α-cristobalite germanium oxide (P4$_{1}$2$_{1}$2, No. 92) / r2SCAN+rVV10 / computed widest gap near the Fermi level: 4.128 eV / computed gap between filled and empty levels: 4.128 eV [lab value: GeO2 (amorphous): optical gap = 5.6 eV (absorption edge, fused glass)]
AlIn$_{3}$Se$_{6}$ (Cm, No. 8) / MS-PBEl / computed widest gap near the Fermi level: 0.608 eV / computed gap between filled and empty levels: 0.608 eV
zinc-blende boron monoarsenide, Sb substitutional on B, 1 in 27 / HSE06 hybrid DFT / computed widest gap near the Fermi level: 1.232 eV / computed gap between filled and empty levels: 0.000 eV [lab value: undoped BAs (cubic, F-43m): band gap = 1.81 eV]
BBaF$_{3}$O (P2$_{1}$/c, No. 14), S substitutional on F (site 1 of 3), 1 in 24 / HISS (remark: doubtful: the cell isn't fully relaxed) / computed widest gap near the Fermi level: 4.683 eV / computed gap between filled and empty levels: 2.831 eV / net spin moment of the cell: 1 μB / largest spin moment on one atom: 0.474 μB